Calculated properties

ordered Ba₀.₇₅Sr₀.₂₅S (Cmmm, orthorhombic) by r²SCAN+rVV10 -> rms displacement of S along the a axis at 298 K 0.102 Å, root-mean-square displacement of sulfur atoms along b at 298 K 0.103 Å, 298 K rms displacement ⟨u_c²⟩^(1/2) of sulfur atoms 0.102 Å
delta1-lithium zinc phosphate, T = 600 K by r²SCAN -> intragranular κ_lat along the a axis (grain size 100 nm) 2.2 W m⁻¹ K⁻¹, intragrain lattice thermal conductivity along b for a grain size of 100 nm 2.6 W m⁻¹ K⁻¹, lattice thermal conductivity along the c axis within a single 100 nm grain 2.4 W m⁻¹ K⁻¹
BaYAgSe₃ (Cmcm, orthorhombic) by r²SCAN+rVV10 -> average vibrational frequency of the silver atoms 93 cm^-1, average vibrational frequency of the barium atoms 80 cm^-1, average vibrational frequency of the yttrium atoms 132 cm^-1, average vibrational frequency of the selenium atoms 135 cm^-1
LiMn(CO₃)₂ (P1̄, triclinic), T = 300 K by r²SCAN+U -> frequency ω at which the normalized cumulative κL of 100 nm grains reaches 50% 115 cm^-1, frequency ω at which the normalized cumulative κL of 100 nm grains reaches 90% 262 cm^-1
Sr₂BiNiO₆ (I4/m, tetragonal), T = 300 K by r²SCAN+U -> frequency ω at which the normalized cumulative κL of 100 nm grains reaches 50% 75 cm^-1, frequency ω at which the normalized cumulative κL of 100 nm grains reaches 90% 307 cm^-1
β-ditantalum nitride, XPS Ta 4f signal, reference: tantalum, in space group 229 by r²SCAN -> EB referred to the Fermi level 23.18 eV, core-level binding energy shift 1.58 eV, core-level binding energy shift due to initial-state effects 1.45 eV, core-hole screening contribution to the binding energy shift 0.13 eV
wolframite-type gallium niobate, conduction electrons by HSE06 with spin–orbit coupling -> thermopower at 900 K for a doping level of 1e+18 cm⁻³ -764 μV/K, thermopower at 900 K for a doping level of 1e+19 cm⁻³ -566 μV/K, thermopower at 900 K for a doping level of 1e+20 cm⁻³ -370 μV/K, thermopower at 900 K for a doping level of 1e+21 cm⁻³ -189 μV/K
Cs₂SnAs₂ (Ibam, orthorhombic) by r²SCAN+rVV10 -> largest phonon frequency in the Brillouin zone 234 cm^-1